Computed values

trigonal Hg2 Pb4 Se1 Te5 [P3m1, No. 156] by PBEsol (remark: doubtful: the gap is so narrow that the bands may be crossed or inverted) -> calculated band gap 0.0 eV
rhombohedral Ag2 Cl6 K1 P1 [R3, No. 146], biaxial ε_∥ = +3%, (0001) plane by HSE06 -> calculated band gap 3.9 eV
tetragonal Bi4 Pt4 Ti3 [I-42m, No. 121], biaxial ε_∥ = -2%, (100) plane by HSE06 -> calculated band gap 0.8 eV
tetragonal Hf1 Nb2 O10 W1 [P4, No. 75], at 10 GPa by LDA -> calculated band gap 1.7 eV
tetragonal WO3 [P4/ncc], +1.5% uniaxial strain along [001] by TPSSh -> calculated band gap 1.8 eV; vs measured: unstrained WO3 (P21/c): band gap = 2.75 eV
cubic Co8 Cu4 Hf1 Nb3 [Pm-3m, No. 221], fixed HfNb3Co8Al4 cell by AM05 -> calculated band gap 0.0 eV
rhombohedral Al1 In5 N7 Y1 [R3m, No. 160], biaxial ε_∥ = -1%, (0001) plane by evGW0@r2SCAN -> calculated band gap 1.4 eV
tetragonal O1 S2 Sc2 [P4/nmm, No. 129], biaxial ε_∥ = +1.2%, (001) plane by HSE06 -> calculated band gap 0.7 eV